DFT results

crystal & symmetry & method & result \\
\hline
chalcopyrite LGSe & - & r²SCAN+rVV10 & hole effective mass in the lightest direction 0.56 m_0; highest hole effective mass in any crystal direction 0.89 m_0; energy separation between the VBM and the opposite-spin valence band edge 0.00 eV; energy separation between the highest and second-highest valence bands at the VBM k-point 0.20 eV \\
Ba$_{4}$Sc$_{2}$Ti$_{2}$O$_{11}$ & P4/mmm & DFT-r2SCAN & formation energy per atom -3.39 eV/atom \\
Ni2RhP2 & Cmcm & DFT-r2SCAN & mean atomic volume 13.3 Å3/atom \\
TlAg$_{3}$Mg$_{8}$Ga$_{4}$Se$_{16}$ & Imm2 & HSEsol & mean atomic volume 25.6 Å3/atom \\